Simulation summary

Crystal & Space group & System & Theory & Result \\
\hline
Si2GeC & Cm, No. 8 & - & r2SCAN & DOS within ~0.4 eV of E_F 0.111 states/eV per atom \\
In3NPAs & P3m1 & O substituting for N, 25% O & PBEsol & DOS within ~0.4 eV of E_F 0.122 states/eV per atom \\
Ta3WMo2 & Amm2 & neutral Ta vacancy (next to 4 Mo, 8 Ta and 2 W), 24-atom cell & r2SCAN & DOS within ~0.4 eV of E_F 0.741 states/eV per atom \\
Ti3Ta2Si3 & Ama2, No. 40 & Si-site As (As_Si) (site 3 of 3), site fraction 1/12 & PBEsol & DOS within ~0.4 eV of E_F 0.773 states/eV per atom \\
1T-TiS2 & - & neutral interstitial Ti (Ti_i), supercell of 27 atoms & r2SCAN+rVV10 & DOS within ~0.4 eV of E_F 0.397 states/eV per atom \\
LiFeP & P4/nmm, No. 129 & - & r2SCAN+rVV10 & DOS within ~0.4 eV of E_F 0.548 states/eV per atom \\
TiV3O8 & Cmmm, No. 65 & O-site Cl (Cl_O) (site 3 of 3), site fraction 1/16 & PBEsol & DOS within ~0.4 eV of E_F 0.430 states/eV per atom; spin polarization P close to the Fermi level 66.37 %; net spin magnetization integrated over the cell 6.826 μ_B; maximum local spin moment 0.937 μ_B \\
TiWAl6 & P4/mmm & - & LDA & DOS within ~0.4 eV of E_F 0.356 states/eV per atom \\